## gas-phase reaction PH2Me → PH + CH4
r²SCAN-D4//PBE0-D3(BJ) results
remark: not checked against measurements; the program warned about an electronic state; the products need a change of spin
Δ‡H at 298 K (one step): 258.5 kJ mol⁻¹

## gas-phase reaction ZnH(OtBu) → Zn + tBuOH
ωB97M(2)//PBE0-D3(BJ) results
remark: not checked against measurements
Δ‡H at 298 K (one step): 269.9 kJ mol⁻¹

## the gas-phase ligand exchange WCl5 + Si2H6 → WHCl4 + SiH3SiH2Cl
PW6B95-D3(BJ)//ωB97X-D3(BJ) results
remark: not checked against measurements; strong spin-orbit coupling is left out
activation enthalpy at 298 K relative to the separated reactants on the doublet surface: 45.5 kJ mol⁻¹

## gas-phase reaction Al(N(CH3)2)2F → AlH(N(CH3)2)F + CH3NCH2
rev-vdW-DF2//PBE0-D3(BJ) results
remark: the same calculation in ωB97M-V missed its lab check on main-group barriers
one-step enthalpy of activation, 298 K: 152.3 kJ mol⁻¹

## gas-phase addition of H2O to RuO4 to form RuO3(OH)2
CCSD(T)//ωB97X-D3(BJ) results
remark: not checked against measurements; its basis overbinds saddles with such heavy atoms, so the barrier is probably too low
enthalpy barrier at 298 K with respect to the free reactants on the singlet potential energy surface: 125.3 kJ mol⁻¹

## gas-phase reaction WCl5 + SiH(NH2)3 → WHCl4 + SiCl(NH2)3, second reactant: a molecular model of a hydride on nitride; surface modeled: silicon nitride
ωB97M-V//ωB97X-D3(BJ) results
remark: not checked against measurements; another of the model's groups binds in the highest saddle, which may lie too low; strong spin-orbit coupling is left out
activation enthalpy at 298 K relative to the separated reactants on the doublet surface: 3.5 kJ mol⁻¹

## gas-phase reaction Ag(iPr-amd) + H2O → Ag(OH) + HiPr-amd, iPr-amd: N,N'-diisopropylacetamidinato
CCSD(T)//PBE0-D3(BJ) results
remark: not checked against measurements; the saddle lies below the separated products; the reactants first form a complex; the barrier from the reactants' complex may be much higher
one-step activation enthalpy at 298 K relative to the separated reactants: -57.2 kJ mol⁻¹

## gas-phase reaction SiH2Br2 + HF → SiH2FBr + HBr
ωB97M-V//PBE0-D3(BJ) results
remark: not checked against measurements; the barrier from the reactants' complex may be much higher
one-step activation enthalpy at 298 K relative to the separated reactants: 94.7 kJ mol⁻¹
one-step Gibbs free energy barrier at 298 K and 1 bar relative to the separated reactants: 135 kJ mol⁻¹
one-step Gibbs free energy barrier at 500 K and 1 bar relative to the separated reactants: 163 kJ mol⁻¹
one-step Gibbs free energy barrier at 700 K and 1 bar relative to the separated reactants: 191 kJ mol⁻¹

## gas-phase reaction Hf(CH3)2Cp2 → Hf(CH2)Cp2 + CH4
r²SCAN-D4//PBE0-D3(BJ) results
remark: the same calculation in ωB97M-V missed its lab check on main-group barriers; the saddle lies below the separated products
one-step enthalpy of activation, 298 K: 162.6 kJ mol⁻¹

## gas-phase reaction Hf(OiPr)4 + H2S → Hf(OiPr)3(SH) + iPrOH
ωB97M-V//PBE0-D3(BJ) results
remark: not checked against measurements; the saddle lies below the separated products; the barrier from the reactants' complex may be much higher
one-step activation enthalpy at 298 K relative to the separated reactants: 8.0 kJ mol⁻¹
one-step Gibbs free energy barrier at 298 K and 1 bar relative to the separated reactants: 62 kJ mol⁻¹
one-step Gibbs free energy barrier at 500 K and 1 bar relative to the separated reactants: 99 kJ mol⁻¹
one-step Gibbs free energy barrier at 700 K and 1 bar relative to the separated reactants: 135 kJ mol⁻¹

## gas-phase reaction In(OiPr)3 → In(OH)(OiPr)2 + propene
ωB97M(2)//PBE0-D3(BJ) results
remark: not checked against measurements
Δ‡H at 298 K (one step): 253.1 kJ mol⁻¹

## gas-phase reaction AlH3 + NH3 → AlH2(NH2) + H2
ωB97M-V//PBE0-D3(BJ) results
remark: not checked against measurements; the barrier from the reactants' complex may be much higher
one-step activation enthalpy at 298 K relative to the separated reactants: 3.8 kJ mol⁻¹
one-step Gibbs free energy barrier at 298 K and 1 bar relative to the separated reactants: 43 kJ mol⁻¹
one-step Gibbs free energy barrier at 500 K and 1 bar relative to the separated reactants: 71 kJ mol⁻¹
one-step Gibbs free energy barrier at 700 K and 1 bar relative to the separated reactants: 97 kJ mol⁻¹

## gas-phase reaction CH3CH(CH3)NHCCH → CH3CHCH2 + CHCNH2
RPBE//PBE0-D3(BJ) results
remark: the same calculation in ωB97M-V missed its lab check on main-group barriers
one-step enthalpy of activation, 298 K: 225.9 kJ mol⁻¹

## gas-phase reaction Hf(NEt2)4 + H2O → Hf(NEt2)3(OH) + HNEt2
PBE0-D3(BJ) results
remark: not checked against measurements; the reactants first form a complex; the barrier from the reactants' complex may be much higher
one-step activation enthalpy at 298 K relative to the separated reactants: -26.5 kJ mol⁻¹
entropy of the transition state relative to the separated reactants at 298 K and 1 bar, single step: -165 J/(mol K)

## gas-phase reaction Zr(MeCp)2Me(OMe) + NH3 → Zr(MeCp)Me(NH2)(OMe) + MeCpH
CCSD(T)//PBE0-D3(BJ) results
remark: not checked against measurements; the barrier from the reactants' complex may be much higher
one-step activation enthalpy at 298 K relative to the separated reactants: 147.2 kJ mol⁻¹

## gas-phase reaction VO(NMe2)3 → V(O)H(NMe2)2 + MeN=CH2
CCSD(T)//PBE0-D3(BJ) results
remark: not checked against measurements
Δ‡H at 298 K (one step): 210.2 kJ mol⁻¹

## gas-phase reaction CH3NH2 → CH2NH + H2
optB88-vdW//PBE0-D3(BJ) results
remark: the same calculation in ωB97M-V missed its lab check on main-group barriers
one-step enthalpy of activation, 298 K: 396.7 kJ mol⁻¹

## gas-phase reaction Ge(NMe2)4 + HF → GeF(NMe2)3 + HNMe2
CCSD(T)//PBE0-D3(BJ) results
remark: not checked against measurements; the reactants first form a complex; the barrier from the reactants' complex may be much higher
one-step activation enthalpy at 298 K relative to the separated reactants: 6.6 kJ mol⁻¹

## gas-phase reaction SnMe4 + NH3 → SnMe3(NH2) + CH4
PBE0-D3(BJ) results
remark: not checked against measurements; the barrier from the reactants' complex may be much higher
one-step activation enthalpy at 298 K relative to the separated reactants: 160.8 kJ mol⁻¹
entropy of the transition state relative to the separated reactants at 298 K and 1 bar, single step: -133 J/(mol K)

## the gas-phase reaction Ta(NEt)(OtBu)3 → Ta(NEt)(OH)(OtBu)2 + Me2C=CH2
ωB97M-V//PBE0-D3(BJ) results
remark: not checked against measurements
Δ‡H at 298 K (one step): 236.7 kJ mol⁻¹
single-step barrier height in Gibbs free energy at 298 K and 1 bar: 233 kJ mol⁻¹
single-step barrier height in Gibbs free energy at 500 K and 1 bar: 231 kJ mol⁻¹
single-step barrier height in Gibbs free energy at 700 K and 1 bar: 229 kJ mol⁻¹

## the gas-phase reaction RuCp2 + HF → RuCpF + CpH
ωB97M-V//PBE0-D3(BJ) results
remark: not checked against measurements; the saddle lies below the separated products; the barrier from the reactants' complex may be much higher
one-step activation enthalpy at 298 K relative to the separated reactants: 183.7 kJ mol⁻¹
one-step Gibbs free energy barrier at 298 K and 1 bar relative to the separated reactants: 216 kJ mol⁻¹
one-step Gibbs free energy barrier at 500 K and 1 bar relative to the separated reactants: 239 kJ mol⁻¹
one-step Gibbs free energy barrier at 700 K and 1 bar relative to the separated reactants: 263 kJ mol⁻¹

## protonolysis reaction TiF4(g) + HCl(g) → TiClF3(g) + HF(g)
ωB97M-V//ωB97X-D3(BJ) results
remark: this method missed its lab check on activation energies
enthalpy barrier at 298 K with respect to the free reactants on the singlet potential energy surface: 50.6 kJ mol⁻¹

## gas-phase reaction AlH2(NHMe) → AlH + MeNH2
PBE0-D3(BJ) results
remark: not checked against measurements
Δ‡H at 298 K (one step): 268.2 kJ mol⁻¹
ΔS^‡ for one step at 298 K, 1 bar: 6 J/(mol K)

## ligand-exchange pathway from MoO2F2 + Zn(C2H5)2 to MoO2(C2H5)F + Zn(C2H5)F in the gas phase
r²SCAN-D4//ωB97X-D3(BJ) results
remark: not checked against measurements; the saddle lies below the separated products; a lower saddle may exist
enthalpy barrier at 298 K with respect to the free reactants on the singlet potential energy surface: -15.0 kJ mol⁻¹